Computed values

amorphous Si3N4 with 4.3 NH2 and 4.3 NH per nm², reaction [C4H10N]H* + Hf(NMe2)4 → [C4H10N]Hf(NMe2)3* + HNMe2 (Hf(NMe2)4 = tetrakis(dimethylamido)hafnium) at a full inhibitor layer of butylamine (bound by BuNH2 → C4H11N*; 1.7 per nm²), less one molecule per cell,, 1.16 nm² cell, gas at 10 Pa / transition-state theory on ωB97M-V//r²SCAN+rVV10 (remark: not checked against measurements; its edge-sharing tetrahedra may be unusually reactive; one patch of a glass that a learned potential made; the slab has a lower form; with estimated vibrations) / log10 of the net rate per site in s⁻¹, ignoring competing reactions (150 °C): -0.3 / log10 of the net rate per site in s⁻¹, ignoring competing reactions (250 °C): -0.5 / log10 of the net rate per site in s⁻¹, ignoring competing reactions (350 °C): -1.5